formula, system, method, remark, result
"freestanding Hf0.5Zr0.5O2 membrane with (111) faces and 5 cation layers, derived from the polar oIII polymorph (Pca2_1)", "polar axis c, Hf and Zr in alternate planes, with 1 × (F⁻ added on the positive face and H⁺ added on the negative face) per 45 Å² cell", r2SCAN+rVV10, not checked against measurements, ⟨d_M–O⟩ for μ_4-O at the positive polar surface 2.18 Å; average Bader charge on O atoms bonded to 4 cations at the positively polarized surface -1.35 e
freestanding HfO2 thin film with (111) surfaces and 5 cation layers derived from the cubic P-43m structure, with 2 × (O replaced by 2 F) on each face per 44 Å² cell, r2SCAN+rVV10, "not checked against measurements; the film left that phase as it relaxed, and what it became depends on the search", mean surface M–(μ_4-O) bond distance 2.23 Å; avg. Bader charge of surface O (CN = 4) -1.35 e